- InGaZnO4 (amorphous, low density, 5.24 g/cm³), In atom (neighbours O at 2.12, 2.13, 2.14, 2.17 and 2.20 Å; nearest metal In at 3.23 Å; 3.73 Å from the defect) at an O vacancy (charge +1; the missing O was bonded to 2 Ga and 1 Zn; nearest metals Ga at 1.8 Å, Zn at 2.1 Å, Ga at 2.5 Å, In at 3.4 Å and In at 3.7 Å): r2SCAN (remark: a learned potential made the glass; this form is never the stable one in HSE06) s-like net spin within the atom's PAW radius 0.002 electrons, p-electron spin moment of the atom within its PAW sphere 0.000 electrons, nd↑ − nd↓ in the atom's PAW sphere 0.000 electrons